First-principles data

- C2H6S2 (P212121): r2SCAN+D3(BJ)-ATM electron band mass 1.46 m_0
- C4H5BrClN3 (P-1), +3% biaxial strain in the (001) plane: HSE06+D3 electron band mass 3.23 m_0
- cubic K<sub>3</sub>AsS<sub>4</sub> (I-43m), lattice parameters set to Rb<sub>3</sub>AsS<sub>4</sub> values: DFT-r2SCAN electron band mass 0.99 m_0
- CsMg3ZnPAs2 (Pmm2), -1% biaxial strain in the (010) plane: r2SCAN+rVV10 electron band mass 0.32 m_0
- SrTeWO6 (P3), on the lattice of BaTeWO6: DFT-r2SCAN electron band mass 1.93 m_0
- rhombohedral ZrCdO<sub>3</sub> (R-3): DFT-r2SCAN electron band mass 0.54 m_0
- trigonal Sc<sub>2</sub>LiNaS<sub>4</sub> (P3m1), -4.5% equibiaxial strain in (0001): MS2 electron band mass 0.71 m_0
- rhombohedral CuK<sub>5</sub>As<sub>2</sub> (R-3m): DFT (LDA) electron band mass 0.17 m_0
- WMoO6, sheet, +0.8% biaxial strain in its plane: TASK electron band mass 0.64 m_0
- trigonal Al<sub>2</sub>TeO<sub>6</sub> (P-31m), +1.5% equibiaxial strain in (11-20): DFT-PBEsol electron band mass 0.29 m_0
- orthorhombic Pb<sub>3</sub>Mg<sub>2</sub>Se<sub>4</sub>Te (Imm2): DFT-r2SCAN electron band mass 0.59 m_0
- NaBaZrNbO6 (F-43m): DFT-PBEsol electron band mass 0.48 m_0
- monoclinic RbIBr (Cm): DFT-HSE06 (remark: doubtful) electron band mass 0.40 m_0
- Bi₃AlO₆ (R3), under 9 GPa: DFT-r2SCAN electron band mass 1.04 m_0
- scheelite-type MoSrO<sub>4</sub> (I4<sub>1</sub>/a), 4 GPa: GLLB-SC electron band mass 3.20 m_0
- K3Na2Br5 (I4/mmm): MS0 electron band mass 0.40 m_0
- tetragonal Al<sub>5</sub>PSb<sub>4</sub> (I-4), 4.5 GPa: DFT-PBEsol (remark: doubtful) electron band mass 0.31 m_0
- orthorhombic BSc<sub>3</sub>N<sub>4</sub> (Imm2): DFT (LDA) electron band mass 0.70 m_0
- monoclinic C<sub>6</sub>H<sub>2</sub>F<sub>4</sub>O<sub>2</sub> (P2<sub>1</sub>/c), +3% equibiaxial strain in (010): r2SCAN+D3(BJ) electron band mass 0.62 m_0
- Sb4SSe3Te2 (R3m), -2% biaxial strain in the (0001) plane: r2SCAN+D3(BJ) (remark: doubtful) electron band mass 0.16 m_0
- tetragonal ZrSrBaS<sub>4</sub> (I4mm): TASK (remark: doubtful) electron band mass 0.30 m_0
- rhombohedral Lu<sub>4</sub>Si<sub>3</sub>GeO<sub>14</sub> (R-3m): DFT-r2SCAN electron band mass 0.55 m_0
- orthorhombic AuNCO (Cmcm): r2SCAN+rVV10 electron band mass 0.77 m_0
- orthorhombic Tl<sub>4</sub>F<sub>3</sub>Br (Pmmm): DFT (LDA) electron band mass 0.36 m_0
- trigonal LiRbGeF<sub>6</sub> (P312): DFT-PBEsol electron band mass 0.71 m_0
- monoclinic AsOF (Cc), 4 GPa: rVV10 (remark: doubtful) electron band mass 0.70 m_0
- tetragonal HgCdMg<sub>2</sub>Te<sub>4</sub> (I-4), (001) biaxial strain, ε<sub>∥</sub> = +3%, ε<sub>⊥</sub> = 0: DFT-HSE06 electron band mass 0.13 m_0
- monoclinic TlSeS (P2<sub>1</sub>/c): DFT-r2SCAN electron band mass 0.69 m_0
- orthorhombic SiCl<sub>3</sub>At (Pmn2<sub>1</sub>): r2SCAN+D3(BJ) electron band mass 0.86 m_0
- tetragonal MgAt<sub>2</sub> (I-42d): DFT-HSE06 electron band mass 0.25 m_0
- stannite-type ZnCu<sub>2</sub>GeS<sub>4</sub>, ε = +3% along [001], all other strain components zero: DFT-PBEsol (remark: doubtful: the gap is so narrow that the bands may be inverted) electron band mass 0.08 m_0
- CoSb2-type IrN<sub>2</sub>: DFT-PBEsol electron band mass 1.40 m_0